r2SCAN predicts that hexagonal InGaSe₃ (#169) has a max. principal κ_L (300 K, BTE, r2SCAN) of 2.12 W/(m K).

r2SCAN+rVV10 gives wurtzite ZnS (#186) a max. principal κ_L (300 K, BTE, r2SCAN) of 38.30 W/(m K).

r2SCAN predicts that GdInO3 (Pnma) (temperature: 300) (remark: without scattering by spins) has a max. principal κ_L (300 K, BTE, r2SCAN) of 2.04 W/(m K), an average lattice thermal conductivity κ_L at 300 K without isotope scattering (Boltzmann transport equation, r2SCAN) of 1.91 W/(m K), a r2SCAN phonon thermal conductivity in the a direction at 300 K from Boltzmann transport theory of 2.04 W/(m K), a lattice thermal conductivity along the b axis at 300 K (BTE, r2SCAN) of 1.96 W/(m K) and a phonon thermal conductivity along the c axis at 300 K from r2SCAN Boltzmann transport calculations of 1.69 W/(m K).

r2SCAN gives monoclinic AgZnInTe₃ (#8) a max. principal κ_L (300 K, BTE, r2SCAN) of 2.86 W/(m K).

r2SCAN+rVV10 predicts that Cu2GaBS4 (I-4) has a max. principal κ_L (300 K, BTE, r2SCAN) of 7.92 W/(m K).

r2SCAN predicts that chalcopyrite CuAlS₂ has a max. principal κ_L (300 K, BTE, r2SCAN) of 7.13 W/(m K) and a lattice thermal conductivity enhancement on isotopic purification at 300 K (r2SCAN) of 0.36 %.

r2SCAN predicts that SrAs2O6 (P63/mcm) has a max. principal κ_L (300 K, BTE, r2SCAN) of 18.85 W/(m K).

r2SCAN gives cubic Ho₂CdTe₄ (#227) a max. principal κ_L (300 K, BTE, r2SCAN) of 2.33 W/(m K).